Calculated properties

1. AuCd-type MoPt: PBEsol+SOC electronic DOS in a window of about ±0.2 eV centered on the Fermi energy 0.773 states/eV per atom, mean carrier speed at the Fermi energy 3.457 10⁵ m/s
2. Lu3GeS2 in P-3m1: SG4 volume per atom 20.2 A^3/atom
3. Sc5Co4Ni in P4/mmm: HSE06 electronic DOS in a window of about ±0.2 eV centered on the Fermi energy 0.336 states/eV per atom, spin polarisation near the Fermi level 14.58 %, maximum local spin moment 1.495 μ_B
4. CCrTa in P3m1: HSE06 B0 272 GPa
5. C6NbTa2V3 in P4mm: r²SCAN+SOC ΔEf -0.61 eV atom⁻¹
6. CNVW3 in Imm2: PBEsol+DMFT maximum dynamically screened moment of a d shell in the paramagnetic state 0.163 μ_B, maximum instantaneous local moment of a d shell 1.792 μ_B, m*/m_band 1.116
7. Ca2Rh in I4/mmm: LDA ΔEf -0.32 eV atom⁻¹
8. Al4As3In3P4 in R3m, under 3 GPa pressure: PET-OMat-S (machine-learned potential) (remark: without LO-TO splitting) highest Γ-point phonon frequency 453 cm-1